Task: estimate the DFT-PBEsol result for LaMn4Zn8 [I4/mmm].
Answer: magnetic moment 0.77 Bohr magnetons per atom

Task: estimate the PBE+D3(BJ) result for vanadyl arsenate (VAsO5) [P-1] ((001) in-plane biaxial strain of +3%).
Answer: maximum first-shell V–neighbour separation r_max 1.562 Å and perpendicular strain ε⊥ along the (001) normal -0.210 %

Q: What does DFT-PBE give for TaWCo6 [P-6m2] (+1% biaxial strain in the (10-10) plane)?
A: The theoretical VBM–CBM gap is 0.00 eV.

Q: What does DFT-PBEsol give for NbO6Sr2Ti [P4/mmm] ((100) biaxial strain, ε∥ = +2.4%, ε⊥ = 0)?
A: The theoretical VBM–CBM gap is 0.00 eV.